| Crystal | Symmetry | Functional | Average Bader volume of Y [Å3] | Average Bader volume of Ag [Å3] | Average Bader volume of Ga [Å3] |
|---|---|---|---|---|---|
| Ag1 Ga1 Y3 | Cmcm, orthorhombic | r2SCAN | 20.8 | 30.6 | 32.3 |